Task: estimate the r2SCAN+U result for NaGaCr₂O₄ [P3m1, No. 156] (remark: the magnetic order is undecided).
Answer: maximum magnetic moment on an individual atom 2.49 Bohr magnetons, μ0M 0.00 T, absolute DOS spin polarization at EF 32 % and ferromagnetic stabilization energy relative to the lowest competing magnetic order -30 meV per magnetic atom

Q: What does the learned potential PET-MAD, at its own relaxed structure and not DFT's give for AgCl₂ [Cmcm, No. 63]?
A: The MLIP-relaxed volume is 24.20 Å³/atom, the MLIP formation energy (MLIP-relaxed structures) is -0.471 eV per atom and the MLIP energy above competing phases (MLIP-relaxed structures) is 44 meV atom⁻¹.